bare Cu(111) surface, (cyclopentadienyl)tris(dimethylamido)hafnium adsorbed on a full inhibitor layer of isopropanol (bound by iPrOH → C3H7O* + ½ H2; 3.4 per nm²), 1.48 nm² cell; r²SCAN+rVV10 (remark: not checked against measurements); molecular adsorption energy (negative if bound): -0.66 eV
GaN(0001) with a mixed 3:1 OH:H₂O termination, one group on every top Ga atom, tricarbonyl(trimethylenemethane)ruthenium adsorbed, 1.05 nm² cell, gas at 10 Pa; transition-state theory on HSE06-D3(BJ)//r²SCAN+rVV10 (remark: not checked against measurements; the polar slab has an unscreened field; the slab has a lower form); log10 of the equilibrium fractional coverage by the intact molecule, ignoring reactions (250 °C): -8.8
bare W(110) surface, tris(cyclopentadienyl)lanthanum adsorbed on a full inhibitor layer of aniline (bound by aniline → C6H6N* + ½ H2; 2.7 per nm²), 1.48 nm² cell, gas at 10 Pa; transition-state theory on rev-vdW-DF2//r²SCAN+rVV10 (remark: not checked against measurements; with estimated vibrations); log10 of the equilibrium fractional coverage by the intact molecule, ignoring reactions (250 °C): -4.5
clean (110) surface of RuO₂, reaction HfCl4 → HfCl3* + Cl* at a full inhibitor layer of aniline (bound by aniline → C6H6N* + H*; 1.7 per nm²), 1.18 nm² cell; optB88-vdW//r²SCAN+rVV10 (remark: not checked against measurements; an unconfirmed saddle; its electronic state is in doubt; r2SCAN+rVV10's magnetism here may be an artefact; the inhibitors move aside, over an unknown barrier); transition-state energy (relative to the separated reactants): -2.85 eV; activation barrier (from the adsorbed state): 0.00 eV; shift of the transition-state energy by the inhibitor (inhibited less uninhibited surface, each at its best site): 0.31 eV